First-principles data

P-segregated Ir(111)/TiN(001) coincidence interface, areal solute density 1/1.02 nm⁻², commensurate 16:11 surface cells, θ = 4.3°, ε(TiN) = 3.6%, 0.3% | r2SCAN (remark: not checked against measurements; an idealized interface, with no sites tried inside the TiN) | ΔE_seg (free surface) for a solute moving from a bulk Ir substitutional site onto the TiN fracture surface, negative if bound: -1.39 eV